First-principles data

Ta-Co compound TaCo2 (space group No. 227) / HSE06 / DOS within ~0.4 eV of EF: 0.805 states/eV per atom / electron spin polarization in an energy window around EF: 11.18 % / maximum site-projected spin moment: 1.534 μ_B
W-Fe-Pt compound WFePt2 (space group No. 123), (110)-oriented surface, 3.8 Å film / HSE06 / theoretical E_gap: 0.0 eV
Y8Ge3SbTe4 (space group No. 166), neutral interstitial N, 32-atom cell, from the pure elements / r²SCAN / formation energy E_f: -0.4 eV
V-W compound V5W4 (space group No. 164) / HSE06 / DOS within ~0.4 eV of EF: 0.779 states/eV per atom
HfNi9Si2 (space group P4/mmm) / r²SCAN / lattice parameter a: 3.571 Å / lattice parameter c: 10.47 Å
Y-Pd-Au-Ag compound YPdAuAg (space group No. 119), (100)-oriented surface, 4.2 Å film / r²SCAN / surface formation energy: 1.1 J/m²
(100)-oriented Sb2OS2 surface (space group No. 36), 3.9 Å film / WC / surface formation energy: 0.3 J/m²
Ti-Sn compound Ti3Sn (space group No. 139), Nb atom occupying a Ti lattice site (site 1 of 2), 1 in 27 / HSE06 / substitutional energy: 0.4 eV
gold antimonide Au2Sb (space group No. 194), (0001)-oriented surface, 17.1 Å film / PBEsol / DOS within ~0.2 eV of EF: 0.435 states/eV per atom
ScAgH4Cr2O10 (space group No. 2), vanadium atom occupying a Cr lattice site, 1 in 6 / r²SCAN / lattice parameter a: 5.579 Å / cell length b: 5.972 Å / lattice parameter c: 7.319 Å / average distance from the dopant site to its 4 nearest neighbors: 1.715 Å / ΔV/V (per-atom volumes): -1.001 %
cubic perovskite BaNbO3 (space group No. 221), Cd atom occupying a Nb lattice site, 1 in 8 / r²SCAN+SOC / substitutional energy: 2.8 eV
zinc selenide ZnSe (space group No. 160), (11-20)-oriented surface, 6.0 Å film / HISS / theoretical minimum direct band gap: 3.506 eV [lab value: bulk ZnSe (F-43m): band gap 2.67 eV (300 K, direct)]